Computed values

When a Si dangling bond (backed by three Si, a centre of the Pb family) near the interface of HfO2-on-SiO2 double layer on Si(110) (0.8 Å into the Si from interface 4, the lower (110) face of Si against SiO2, total charge 0, reaction: Si• + H2 → Si-H + H) is calculated with HISS (remark: one path at one site in one model; the released atom ends up bonded, not free; the same calculation in HSE06 missed its lab check), the energy of the initial state relative to the neutral dangling bond alone and H2 in the gas is 0.29 eV, the energy of the transition state relative to the neutral dangling bond alone and H2 in the gas is 1.09 eV and the energy of the final state relative to the neutral dangling bond alone and H2 in the gas is 0.24 eV.
We ran r²SCAN+rVV10 on a three-coordinated Si dangling-bond site (all three neighbours O) near the interface of SiO2 on a Si(111) substrate, interface model 2 (1.2 Å into the amorphous SiO2 from interface 1, total charge 0, reaction: Si• + H2 → Si-H + H) (remark: one path at one site in one model; the same calculation in HSE06 missed its lab check) and found that its energy of the initial state relative to the neutral dangling bond alone and H2 in the gas is -0.08 eV, its energy of the transition state relative to the neutral dangling bond alone and H2 in the gas is 0.34 eV, its energy of the final state relative to the neutral dangling bond alone and H2 in the gas is 0.24 eV and its reaction energy from separated reactants to separated products is 0.41 eV.